Computed values

Calculations on tetragonal LaIr<sub>2</sub>As<sub>2</sub> (space group No. 129) with PET-OMAD-S (machine-learned potential) yield a formation energy per atom of -0.76 eV/atom. With SevenNet-0 (machine-learned potential), we obtain for a nanosheet of monoclinic manganese phosphorus trisulfide (space group No. 12) (1L) (remark: not the ground state; doubtful: it includes the strain energy of another functional's geometry) a formation energy per atom of -0.41 eV/atom. With SevenNet-0 (machine-learned potential), we obtain for Mg3Li2Au (space group P-3m1) a formation energy per atom of -0.32 eV/atom. Calculations on Y2ScTl9 (space group P-3m1) with WC (remark: doubtful: it includes the strain energy of another functional's geometry) yield a formation energy per atom of -0.28 eV/atom. Calculations on monoclinic ordered Sc<sub>0.8</sub>Al<sub>0.2</sub>N (space group No. 12) with DFT (LDA) (remark: doubtful: it includes the strain energy of another functional's geometry) yield a formation energy per atom of -2.18 eV/atom. Calculations on monoclinic ordered Y<sub>2</sub>Sc<sub>0.5</sub>In<sub>0.5</sub>N<sub>3</sub> (space group No. 8) with PET-OMAD-S+D3(BJ) (machine-learned potential) yield a formation energy per atom of -1.67 eV/atom. Calculations on SrCdSnH2 (space group P3m1) with DFT-r2SCAN yield a formation energy per atom of -0.36 eV/atom. Calculations on tetragonal Na<sub>4</sub>Li<sub>2</sub>MnCl<sub>8</sub> (space group No. 139) with RPBE (remark: doubtful: it includes the strain energy of another functional's geometry) yield a formation energy per atom of -1.63 eV/atom. Calculations on hexagonal LaPt<sub>5</sub> (space group No. 191) with RPBE (remark: doubtful: it includes the strain energy of another functional's geometry) yield a formation energy per atom of -0.75 eV/atom. Calculations on a sheet of LaCI (space group C2/m) (1 layer) with PBE+D3(BJ) yield a formation energy per atom of -1.06 eV/atom. Calculations on tetragonal MoSiC<sub>2</sub> (space group No. 115) with DFT-r2SCAN yield a formation energy per atom of 0.36 eV/atom. With WC, we obtain for a sheet of MoTe2 (space group P21/m) (1 layer) (remark: doubtful: it includes the strain energy of another functional's geometry) a formation energy per atom of -0.17 eV/atom. Calculations on trigonal Ti<sub>3</sub>CN<sub>2</sub> (space group No. 164) with vdW-DF-cx (remark: doubtful: it includes the strain energy of another functional's geometry) yield a formation energy per atom of -1.67 eV/atom. Calculations on PtPdSi2 (space group Pmc21) with DFT-PBE (remark: doubtful: it includes the strain energy of another functional's geometry) yield a formation energy per atom of -0.55 eV/atom. Calculations on monoclinic ordered Sn<sub>0.5</sub>Ge<sub>0.25</sub>Si<sub>0.25</sub>O<sub>2</sub> (space group No. 6) with SCAN (remark: doubtful: it includes the strain energy of another functional's geometry) yield a formation energy per atom of -2.03 eV/atom. Calculations on a nanosheet of Ga<sub>6</sub>Te<sub>2</sub>Se<sub>3</sub>S with rSCAN (remark: doubtful: it includes the strain energy of another functional's geometry) yield a formation energy per atom of -0.60 eV/atom.